Calculated properties

Calculations on Ag2PbI4 [C2/m] with PBEsol yield an electron band mass of 0.33 m_e. Calculations on MgZn5S3Se3 [P3m1] with PBEsol yield an electron band mass of 0.14 m_e.